Calculated properties

r2SCAN+rVV10 predicts that an unsupported 8-cation-layer Hf0.5Zr0.5O2 (101) slab cleaved from the tetragonal P42/nmc phase (indexing cell 3.6 × 3.6 × 5.2 Å, alternate-plane Hf/Zr order, substitution per face: 4 × (2 F for one O) per 45 Å²) (remark: not checked against measurements; the film left that phase as it relaxed, and what it became depends on the search) has an average bond length in cation layer 7 from the surface with the higher vacuum level of 2.132 Å and an average bond length in cation layer 8 from the surface with the higher vacuum level of 2.088 Å.